According to r2SCAN meta-GGA, Bi6MgO8(SO4)2 (C2) has an electrons per atom (filled shells, Bi 6s) of 1.7, a band centre from the valence band top (filled shells, Bi 6s) of -7.93 eV, an electrons per atom (filled shells, Bi 6p) of 1.3, a band centre from the valence band top (filled shells, Bi 6p) of -3.17 eV, an electrons per atom (filled shells, S 3p) of 1.2 and a band centre from the valence band top (filled shells, S 3p) of -6.70 eV.